Calculated properties

Mg2Cd3SSe4 [Cm], neutral Mg vacancy (next to 3 S and 1 Se), 30-atom cell
functional: HSE06
remark: doubtful
total magnetic moment per cell: 2 μ_B

tetragonal Y₃Pd₂ intermetallic [P4/mbm], (100) surface, 11.5 Å thick
functional: PBEsol
electronic density of states near the Fermi level (within about 0.2 eV): 0.990 states/eV per atom

K2NaCoN6O12 [Fm-3], neutral Na-on-K antisite, 44-atom cell
functional: sX-LDA
calculated width of the largest electronic gap close to EF: 4.602 eV
calculated gap between the highest occupied and lowest unoccupied levels: 4.602 eV

scheelite-type potassium perruthenate, Cs at the K position, 1 out of 4
functional: PBEsol
substitution energy: 0.1 eV

tetragonal ruthenium aluminum boride Ru₄Al₃B₂ [P4/mmm], neutral C in an interstitial position, 36-atom supercell, referenced to the pure elements
functional: PBEsol
formation energy E_f: 2.8 eV

monoclinic Sc₅SiS₅ [C2/m], Y at the Sc position (site 1 of 3), 1 out of 20
functional: r2SCAN
substitution energy: -0.2 eV

In3Al2P5 [C2/m]
functional: r2SCAN
electronic density of states near the Fermi level (within about 0.4 eV): 0.392 states/eV per atom

SrCo₂Ga₂ intermetallic, thin (100)-oriented layer, ≈10-Å-thick layer
functional: BEEF-vdW
net magnetic moment μ: 0.1 μB/atom

Ti3PdAl2 [Cmmm]
functional: r2SCAN
calculated energy gap: 0.0 eV

orthorhombic strontium metasilicate (010) [Pna2₁], 11.3 Å thick
functional: HSE12s
valence band maximum below the vacuum level: 6.8 eV

trigonal Al₂SiGeO₆ [P31m]
functional: LDA
enthalpy of formation: -2.8 eV/atom

monoclinic dicalcium silicate (001) [C2/c], 11.9 Å thick
functional: PBEsol
electron affinity χ: 2.5 eV

orthorhombic Sc₂PdCuAl₄ intermetallic [Amm2], (110) surface, 8.8 Å thick
functional: HSE06
calculated energy gap: 0.0 eV

rhombohedral V₆Fe₇ intermetallic [R3̄m]
functional: r2SCAN+rVV10
remark: doubtful: it includes the strain energy of another functional's geometry
enthalpy of formation: 0.0 eV/atom

monoclinic CrPd₃Au₂ intermetallic [P2/m], Ag at the Pd position (next to 6 Au, 2 Cr and 4 Pd), 1 out of 12
functional: LDA
electronic density of states near the Fermi level (within about 0.4 eV): 0.814 states/eV per atom
total magnetic moment per cell: 0.000 μ_B
maximum local spin moment: 3.150 μ_B

tetragonal rubidium copper gold chloride Rb₂CuAuCl₆ (100) [I4/mmm], 3.5 Å thick
functional: HSE06
electron affinity χ: 4.7 eV